At the SCAN level, tetragonal ScYN$_2$ (P4/mmm, no. 123) shows a direction-averaged hole mass m$_h$ (harmonic mean) of 0.364 mₑ.

According to PBEsol, rhombohedral ScSbSe$_2$Te (R3m, no. 160) (remark: doubtful: the gap is so narrow that the bands may be inverted) has a direction-averaged hole mass m$_h$ (harmonic mean) of 0.183 mₑ.

At the PBEsol level, rhombohedral GeSi$_5$N$_8$ (R$\bar{3}$m, no. 166) (at p = 12 GPa) (remark: doubtful) shows a direction-averaged hole mass m$_h$ (harmonic mean) of 1.074 mₑ.

At the PBE+D3(BJ) level, cinnabar-type HgSe (P3221) (on the lattice of HgS) (remark: doubtful) shows a direction-averaged hole mass m$_h$ (harmonic mean) of 0.587 mₑ. Experiment gives unstrained HgSe (zinc blende, F-43m) a hole mass of 0.78 m_e (single value).

According to PBEsol, tetragonal CdSiAs$_2$ (I$\bar{4}$2d, no. 122) (lattice fixed to that of ZnSiAs$_2$) has a direction-averaged hole mass m$_h$ (harmonic mean) of 0.184 mₑ.

According to PBE, CsCl-type RbBr (Pm$\bar{3}$m, no. 221) has a direction-averaged hole mass m$_h$ (harmonic mean) of 1.295 mₑ.

At the WC level, orthorhombic Zn$_3$CdO$_4$ (Amm2, no. 38) (remark: doubtful: the gap is so narrow that the bands may be inverted) shows a direction-averaged hole mass m$_h$ (harmonic mean) of 0.169 mₑ.

At the PBE level, wurtzite AlN (P6$_3$mc, no. 186) shows a direction-averaged hole mass m$_h$ (harmonic mean) of 0.674 mₑ.

At the PBE level, rhombohedral Zn$_5$MgSe$_6$ (R3, no. 146) shows a direction-averaged hole mass m$_h$ (harmonic mean) of 0.303 mₑ.

At the r2SCAN+rVV10 level, B2NP (C2/m) shows a direction-averaged hole mass m$_h$ (harmonic mean) of 0.611 mₑ.

At the PBE level, α-FeBiO$_3$ shows a direction-averaged hole mass m$_h$ (harmonic mean) of 3.277 mₑ and a maximum atom-resolved spin moment of 3.703 μ_B. Measurements on it find an ordered moment of 3.8 μB (for Fe, approximate).

At the GLLB-SC level, monoclinic Ge$_3$Si$_3$N$_8$ (Cc, no. 9) (+1% (001) biaxial strain) (remark: doubtful) shows a direction-averaged hole mass m$_h$ (harmonic mean) of 1.409 mₑ.

According to MS2, tetragonal Zr$_3$Si$_5$C$_8$ (P$\bar{4}$, no. 81) has a direction-averaged hole mass m$_h$ (harmonic mean) of 0.845 mₑ.

According to r2SCAN, orthorhombic SnAg$_2$BaS$_4$ (I222, no. 23) (+0.5% (001) biaxial strain) has a direction-averaged hole mass m$_h$ (harmonic mean) of 0.466 mₑ.

At the PW91 level, tetragonal CdLi$_2$SiTe$_4$ (I$\bar{4}$, no. 82) (shear strain of +2.25% between the [100] and [001] directions) shows a direction-averaged hole mass m$_h$ (harmonic mean) of 0.429 mₑ.

According to r2SCAN+D3(BJ)-ATM, monoclinic In$_2$GeSiO$_7$ (Cm, no. 8) (remark: doubtful) has a direction-averaged hole mass m$_h$ (harmonic mean) of 2.318 mₑ.

According to PBE, tetragonal Pb$_2$ScSbO$_6$ (P4/mmm, no. 123) ((100)-plane biaxial strain: +3.6%, cell clamped out of plane) (remark: doubtful) has a direction-averaged hole mass m$_h$ (harmonic mean) of 0.695 mₑ.

According to PBEsol, HfTiO4 (C2/m) (-0.8% biaxial strain in the (001) plane) (remark: doubtful) has a direction-averaged hole mass m$_h$ (harmonic mean) of 1.797 mₑ.

At the AM05 level, rhombohedral NbTaNa$_2$O$_6$ (R3, no. 146) (remark: doubtful) shows a direction-averaged hole mass m$_h$ (harmonic mean) of 2.496 mₑ.

At the LAK level, NaAg2PS4 (I-42m) shows a direction-averaged hole mass m$_h$ (harmonic mean) of 0.752 mₑ.

At the r2SCAN level, monoclinic Ga$_5$BP$_6$ (Cm, no. 8) shows a direction-averaged hole mass m$_h$ (harmonic mean) of 0.256 mₑ.

At the PBE level, berlinite AlPO4 (P3221) (at 20 GPa) shows a direction-averaged hole mass m$_h$ (harmonic mean) of 3.131 mₑ.

According to PBE, a two-dimensional crystal of ZrPI (isotropic in-plane strain of +3%) (remark: doubtful) has a direction-averaged hole mass m$_h$ (harmonic mean) of 0.383 mₑ.

According to PBE, cubic TiPbO$_3$ has a direction-averaged hole mass m$_h$ (harmonic mean) of 0.449 mₑ.

According to PBEsol, orthorhombic Zr$_3$HfO$_8$ (Amm2, no. 38) (remark: doubtful) has a direction-averaged hole mass m$_h$ (harmonic mean) of 1.624 mₑ.

According to RPBE, monoclinic ZnCdPb$_6$Se$_8$ (P2/m, no. 10) has a direction-averaged hole mass m$_h$ (harmonic mean) of 0.208 mₑ.

At the PBE+D3(BJ) level, orthorhombic AuLiTe (Fddd, no. 70) shows a direction-averaged hole mass m$_h$ (harmonic mean) of 0.511 mₑ.

According to PBE+D3(BJ)+SOC, rhombohedral Al$_2$TeSe (R3m, no. 160) has a direction-averaged hole mass m$_h$ (harmonic mean) of 0.322 mₑ.

According to r2SCAN+D3(BJ), monoclinic RbBSe$_3$ (P2$_1$/c, no. 14) (+1.6% (100) biaxial strain) has a direction-averaged hole mass m$_h$ (harmonic mean) of 1.336 mₑ.

According to r2SCAN, In4YSc3N8 (P3m1) (-1% biaxial strain in the (11-20) plane) has a direction-averaged hole mass m$_h$ (harmonic mean) of 1.558 mₑ, an E(ε) − E(0) of 1.710 meV/atom and an average in-plane stress (σ$_{xx}$ + σ$_{yy}$)/2 (tensile > 0) of -1.568 GPa.

According to LDA, monoclinic Ga$_2$ScBP$_4$ (Pm, no. 6) (at p = 8 GPa) has a direction-averaged hole mass m$_h$ (harmonic mean) of 0.576 mₑ.

At the r2SCAN+rVV10 level, rhombohedral AlGa$_5$N$_6$ (R3, no. 146) (-1.6% (0001) biaxial strain) shows a direction-averaged hole mass m$_h$ (harmonic mean) of 0.545 mₑ, an E(ε) − E(0) of 8.695 meV/atom and an average in-plane stress (σ$_{xx}$ + σ$_{yy}$)/2 (tensile > 0) of -7.756 GPa.